Computed values

orthorhombic Ba<sub>2</sub>Br<sub>5</sub> (barium bromide) [Ibam], -2.25% equibiaxial strain in (001), other strain components zero; optPBE-vdW; calculated band-gap energy: 0.00 eV
orthorhombic BeZn<sub>2</sub>Se<sub>3</sub> (beryllium zinc selenide) [Imm2]; HISS+SOC; calculated band-gap energy: 3.45 eV